Calculated properties

We ran LDA on CaCs<sub>2</sub>I<sub>3</sub>Cl (Immm, orthorhombic) (remark: doubtful: it includes the strain energy of another functional's geometry) and found that its ΔE<sub>mix</sub> vs. I4/mmm Cs<sub>2</sub>CaI<sub>4</sub> and I4/mmm Cs<sub>2</sub>CaCl<sub>4</sub> is -18.36 meV atom⁻¹.